Calculated properties

At the harmonic transition-state theory on r2SCAN+rVV10//rev-vdW-DF2 level, dissociation of adsorbed Ir(acac)(CO)$_{2}$ into Ir(CO)$_{2}$* and acac* on iridium(111) bearing a CO precoverage of 5.6 nm⁻² (1.61 nm² cell, acac: acetylacetonate) (remark: the same calculation in rev-vdW-DF2 missed its lab check on clean surfaces' barriers; DFT didn't follow the whole path; may be too fast, as any rise to the separated fragments isn't counted) shows a log10(k$_{1}$/s⁻¹), forward step, T = 200 °C of 3.5, a log10(k$_{1}$/s⁻¹), forward step, T = 300 °C of 5.2, a log10(k$_{1}$/s⁻¹), forward step, T = 400 °C of 6.4 and a log10 γ (reaction probability per gas-phase collision with the surface, no blocking by the layer, 300 °C) of 0.0.
At the harmonic transition-state theory on r2SCAN+rVV10//rev-vdW-DF2 level, H transfer from adsorbed SiH2C(CH3)(NCH3)2 to the Ni/Si-terminated NiSi(010) surface (unit cell with b < a < c) to give SiHC(CH3)(NCH3)2* and H* (remark: the same calculation in rev-vdW-DF2 missed its lab check on barriers) shows a log10(k$_{1}$/s⁻¹), forward step, T = 200 °C of 8.3, a log10(k$_{1}$/s⁻¹), forward step, T = 300 °C of 9.2, a log10(k$_{1}$/s⁻¹), forward step, T = 400 °C of 9.9 and a common logarithm of the rate constant of the back reaction in s⁻¹ per site, at 300 °C and unit coverages of 7.8.
According to harmonic transition-state theory on r2SCAN+rVV10//rev-vdW-DF2, the reaction Ru(C2H5)Cp(CO)2* + O* → Ru(CH3CH)Cp(CO)2* + OH* on Ru(10-15) precovered with 5.9 O per nm² (1.69 nm² cell) (remark: the same calculation in rev-vdW-DF2 missed its lab check on clean surfaces' barriers; the layer rearranges into a higher form than its reference, and a lower one may exist; the search may have missed a lower arrangement of the layer; may be too fast, as any rise to the separated fragments isn't counted) has a log10 of the site-normalized forward rate constant in s⁻¹ at unit coverages, 200 °C of 1.5, a log10 of the site-normalized forward rate constant in s⁻¹ at unit coverages, 300 °C of 3.5 and a log10 of the site-normalized forward rate constant in s⁻¹ at unit coverages, 400 °C of 4.9.
According to harmonic transition-state theory on optB88-vdW//rev-vdW-DF2, the dissociation of adsorbed CCHCHCO into adsorbed CCHCHC and O on Pt(111) (remark: the same calculation in rev-vdW-DF2 missed its lab check on barriers) has a log10(k$_{1}$/s⁻¹), forward step, T = 200 °C of -14.0, a log10(k$_{1}$/s⁻¹), forward step, T = 300 °C of -9.4, a log10(k$_{1}$/s⁻¹), forward step, T = 400 °C of -6.2 and a common logarithm of the rate constant of the back reaction in s⁻¹ per site, at 300 °C and unit coverages of 0.5.
According to harmonic transition-state theory on r2SCAN+rVV10//rev-vdW-DF2, the reaction Rh(MeCp)(chd)* + O* → Rh(cyclo[C(CH2)CHCHCHCH])(chd)* + OH* on Rh(100) (chd: 1,3-cyclohexadiene) (remark: the same calculation in rev-vdW-DF2 missed its lab check on barriers; an adsorbed state has a lower form, perhaps behind a barrier) has a log10 of the site-normalized forward rate constant in s⁻¹ at unit coverages, 200 °C of 4.8, a log10 of the site-normalized forward rate constant in s⁻¹ at unit coverages, 300 °C of 6.1 and a log10 of the site-normalized forward rate constant in s⁻¹ at unit coverages, 400 °C of 6.9.
According to harmonic transition-state theory on optB88-vdW//rev-vdW-DF2, the reaction CH3N* → CH3* + N* on Al-terminated D023-ZrAl3(110) (remark: the same calculation in rev-vdW-DF2 missed its lab check on barriers) has a log10(k$_{1}$/s⁻¹), forward step, T = 200 °C of -2.0, a log10(k$_{1}$/s⁻¹), forward step, T = 300 °C of 0.9, a log10(k$_{1}$/s⁻¹), forward step, T = 400 °C of 2.9 and a common logarithm of the rate constant of the back reaction in s⁻¹ per site, at 300 °C and unit coverages of -3.7.
At the harmonic transition-state theory on rev-vdW-DF2 level, the decomposition of chemisorbed or physisorbed SiClF to surface-bound SiCl and F on Co/Si-terminated CoSi$_{2}$(110) (remark: this method missed its lab check on barriers) shows a log10(k$_{1}$/s⁻¹), forward step, T = 200 °C of 5.7, a log10(k$_{1}$/s⁻¹), forward step, T = 300 °C of 6.9, a log10(k$_{1}$/s⁻¹), forward step, T = 400 °C of 7.7 and a common logarithm of the rate constant of the back reaction in s⁻¹ per site, at 300 °C and unit coverages of 4.6.
At the harmonic transition-state theory on optB88-vdW//rev-vdW-DF2 level, ZrI$_{4}$* + SiI$_{3}$* → ZrI$_{3}$* + SiI$_{4}$* over Si-terminated ZrSi$_{2}$(021), with the axes ordered c < a < b (remark: the same calculation in rev-vdW-DF2 missed its lab check on barriers; a lower path, on which other bonds change too, may exist; the barrier may be far too high, as the top wasn't joined to the reactant; no saddle, as the path falls straight to the products; further bonds break past the saddle) shows a log10 of the site-normalized forward rate constant in s⁻¹ at unit coverages, 200 °C of 7.7, a log10 of the site-normalized forward rate constant in s⁻¹ at unit coverages, 300 °C of 8.6, a log10 of the site-normalized forward rate constant in s⁻¹ at unit coverages, 400 °C of 9.2 and a common logarithm of the rate constant of the back reaction in s⁻¹ per site, at 300 °C and unit coverages of 11.9.
At the harmonic transition-state theory on r2SCAN+rVV10//rev-vdW-DF2 level, the reaction Al(Me-amd)(CH3)* → Al(CH3)* + Me-amd* on Al/Ru-terminated RuAl(110) (Me-amd: N,N'-dimethylacetamidinate) (remark: the same calculation in rev-vdW-DF2 missed its lab check on barriers; the slab's lower magnetic state isn't used) shows a log10(k$_{1}$/s⁻¹), forward step, T = 200 °C of 8.2, a log10(k$_{1}$/s⁻¹), forward step, T = 300 °C of 8.6, a log10(k$_{1}$/s⁻¹), forward step, T = 400 °C of 8.9 and a common logarithm of the rate constant of the back reaction in s⁻¹ per site, at 300 °C and unit coverages of 8.3.
According to harmonic transition-state theory on RPBE//rev-vdW-DF2, the reaction cyclo[CH2CH2CH2CH2CHCH]* → cyclo[CH2CH2CH2CHCHCH]* + H* on Si-terminated hexagonal MoSi2(10-11) has a log10(k$_{1}$/s⁻¹), forward step, T = 200 °C of -4.1, a log10(k$_{1}$/s⁻¹), forward step, T = 300 °C of -1.1, a log10(k$_{1}$/s⁻¹), forward step, T = 400 °C of 1.0, a common logarithm of the rate constant of the back reaction in s⁻¹ per site, at 300 °C and unit coverages of 3.4 and a log10 of the reactive uptake coefficient per gas-surface collision at T = 300 °C of -15.2.
According to harmonic transition-state theory on r2SCAN+rVV10//rev-vdW-DF2, the reaction Mo(CH2CHCH2)Cp(CO)2* → MoCp(CO)2* + CH2CHCH2* on Mo(321) precovered with 1.8 CH2CHCH2 per nm² (1.67 nm² cell) (remark: the same calculation in rev-vdW-DF2 missed its lab check on clean surfaces' barriers; the layer rearranges into a higher form than its reference, and a lower one may exist; an adsorbate's ring lies on the surface, and has nearly left its metal; the barrier may be far too high, as the path may not begin at the reactant's lowest pose; the search may have missed a lower arrangement of the layer; the saddle is mainly another motion than the bond's breaking; may be too fast, as any rise to the separated fragments isn't counted) has a log10(k$_{1}$/s⁻¹), forward step, T = 200 °C of 0.5, a log10(k$_{1}$/s⁻¹), forward step, T = 300 °C of 2.8 and a log10(k$_{1}$/s⁻¹), forward step, T = 400 °C of 4.4.
According to harmonic transition-state theory on r2SCAN+rVV10//rev-vdW-DF2, CH$_{3}$C(CH$_{3}$)O* + O* → CH$_{3}$C(CH$_{2}$)O* + OH* on W(110) (remark: the same calculation in rev-vdW-DF2 missed its lab check on barriers) has a log10 of the site-normalized forward rate constant in s⁻¹ at unit coverages, 200 °C of -0.9, a log10 of the site-normalized forward rate constant in s⁻¹ at unit coverages, 300 °C of 1.4, a log10 of the site-normalized forward rate constant in s⁻¹ at unit coverages, 400 °C of 3.0 and a common logarithm of the rate constant of the back reaction in s⁻¹ per site, at 300 °C and unit coverages of 6.2.
At the harmonic transition-state theory on RPBE//rev-vdW-DF2 level, the reaction Ni(acac)2* → Ni(CH3C(O)CHC(CH2)O)(acac)* + H* on Al-terminated NiAl(100) (acac: acetylacetonate) shows a log10(k$_{1}$/s⁻¹), forward step, T = 200 °C of 4.6, a log10(k$_{1}$/s⁻¹), forward step, T = 300 °C of 6.0, a log10(k$_{1}$/s⁻¹), forward step, T = 400 °C of 7.0, a common logarithm of the rate constant of the back reaction in s⁻¹ per site, at 300 °C and unit coverages of 0.8 and a log10 of the reactive uptake coefficient per gas-surface collision at T = 300 °C of 0.0.
According to harmonic transition-state theory on RPBE//rev-vdW-DF2, the splitting of surface-bound WF$_{6}$ into adsorbed WF$_{5}$ and one fluorine adatom on the silicon-terminated (112) face of tetragonal WSi$_{2}$ precovered with 6.4 chlorine atoms per square nanometer (supercell area of 1.24 nm²) (remark: the surface itself rearranges; the layer has a lower arrangement that the search missed; may include a further rebuilding of the surface; may be too fast, as any rise to the separated fragments isn't counted; the reactant is unbound in this method, so this means little) has a log10(k$_{1}$/s⁻¹), forward step, T = 200 °C of 5.5, a log10(k$_{1}$/s⁻¹), forward step, T = 300 °C of 6.7 and a log10(k$_{1}$/s⁻¹), forward step, T = 400 °C of 7.5.
According to harmonic transition-state theory on rev-vdW-DF2, Al(Me-amd)(C$_{2}$H$_{5}$)$_{2}$(ads) → Al(C$_{2}$H$_{5}$)$_{2}$(ads) + Me-amd(ads) on Al-terminated Ni$_{2}$Al$_{3}$(10$\bar{1}$1) (Me-amd: N,N'-dimethylacetamidinate) (remark: this method missed its lab check on barriers) has a log10(k$_{1}$/s⁻¹), forward step, T = 200 °C of 4.7, a log10(k$_{1}$/s⁻¹), forward step, T = 300 °C of 6.3, a log10(k$_{1}$/s⁻¹), forward step, T = 400 °C of 7.5, a common logarithm of the rate constant of the back reaction in s⁻¹ per site, at 300 °C and unit coverages of 2.3 and a log10 of the reactive uptake coefficient per gas-surface collision at T = 300 °C of 0.0.
According to harmonic transition-state theory on r2SCAN+rVV10//rev-vdW-DF2, the reaction Ti(N(CH3)2)2Cl2* → Ti(N(CH3)2)2Cl* + Cl* on Al-terminated γ-TiAl(110) precovered with 3.7 CH3CH(CH2)CH3 per nm² (supercell area of 1.37 nm²) (remark: the same calculation in rev-vdW-DF2 missed its lab check on clean surfaces' barriers; the surface itself rearranges; the energy of spin polarization is rev-vdW-DF2's; the layer rearranges into a higher form than its reference, and a lower one may exist; may include a further rebuilding of the surface; getting through the layer probably has a higher barrier; the slab's lower magnetic state isn't used; may be too fast, as any rise to the separated fragments isn't counted) has a log10(k$_{1}$/s⁻¹), forward step, T = 200 °C of -10.3, a log10(k$_{1}$/s⁻¹), forward step, T = 300 °C of -7.1, a log10(k$_{1}$/s⁻¹), forward step, T = 400 °C of -4.8 and a log10 γ (reaction probability per gas-phase collision with the surface, no blocking by the layer, 300 °C) of -20.4.